Calculated properties

Calculations on TiNbWAl [Cmm2] with HSE12s+SOC yield a density of states within about 0.4 eV of the Fermi level of 0.411 states/eV per atom.

With rVV10, we obtain for Ga$_6$Se$_5$S [P3m1] an elastic constant C13 of 13.45 GPa, an elastic constant C33 of 38.11 GPa, an elastic constant C44 of 9.49 GPa and a Poisson's ratio (Hill average) of 0.262.

With TASK, we obtain for InGaB$_2$N$_4$ [I$\bar{4}$2m] a hole mass (harmonic mean over directions) of 0.488 m_e.

Calculations on Al$_3$B$_2$As$_5$ [Imm2] (-3% biaxial strain in the (100) plane) with DFT (PBEsol) yield a lowest optical phonon at the zone centre (negative if imaginary) of 66.49 cm⁻¹.

Calculations on Eu$_2$NiPdZn$_2$Al$_4$ [Amm2] with WC yield a net moment of 1.37 μB/atom.

With DFT-LDA, we obtain for Ag$_7$Cu [Fmmm] an energy of formation of 0.04 eV/atom.

With DFT (PBEsol), we obtain for BeZnTe$_2$ [P$\bar{4}$m2] (+1.6% uniaxial strain along [110], other dimensions held) a lowest optical phonon at the zone centre (negative if imaginary) of 71.89 cm⁻¹, a mean electronic relative permittivity of 8.231 and a long-wavelength refractive index (mean over directions) of 2.869.

Calculations on Ba2LaO6Ru [P-1] (pressurized to 16 GPa) with r2SCAN+D3(BJ)-ATM (remark: not the ground state) yield a net moment of 0.30 μB/atom.

Calculations on SnSc$_2$Se$_4$ [R$\bar{3}$m] with r2SCAN+rVV10 yield an energy of formation of -1.46 eV/atom.

Calculations on PbSc$_2$GeO$_6$ [R3] (on the lattice of PbSc2SnO6) with r2SCAN meta-GGA yield a lowest optical phonon at the zone centre (negative if imaginary) of 59.36 cm⁻¹.

Calculations on TiIr [Cmcm] with MACE-MPA-0 (machine-learned potential) (remark: without LO-TO splitting) yield a top optical phonon of 287 cm-1.

Calculations on HgNi [Pm$\bar{3}$m] (-1.5% biaxial strain in the (001) plane) with HISS yield a calculated band gap of 0.00 eV.

With r2SCAN meta-GGA, we obtain for Rb$_2$V$_2$Br$_3$Cl$_3$ [Pm] (remark: not the ground state; doubtful) a hole mass (harmonic mean over directions) of 2.732 m_e.

With DFT (PBEsol), we obtain for Sr$_2$AlNbO$_6$ [I4/m] (+2.4% uniaxial strain along [110]) a static permittivity of 31.7. In the lab, unstrained Sr2AlNbO6 (Fm-3m) shows a static permittivity of 19 (ceramic, at 8.3 GHz, sintered in oxygen).

With r2SCAN+D3(BJ), we obtain for GaN [R3m] an energy of formation of -0.70 eV/atom. Experiment gives GaN (P63mc) a formation enthalpy of -160 kJ/mol.

Calculations on BaCa$_3$H$_4$N$_4$ [I4mm] with TPSS yield an energy of formation of -0.66 eV/atom.